DFT results

the reaction CH3CH2I* → CH3CHI* + H* on Rh(111) precovered with 3.0 CH2CHCH2 per nm², 1.01 nm² cell
functional: harmonic transition-state theory on rev-vdW-DF2
remark: this method missed its lab check on clean surfaces' barriers; the layer rearranges into a higher form than its reference, and a lower one may exist; an adsorbed state may be short-lived; the barrier may be too high, as the path starts above the reactants' lowest state
log10 of the backward rate constant in site⁻¹ s⁻¹ at 300 °C and unit coverages: 7.6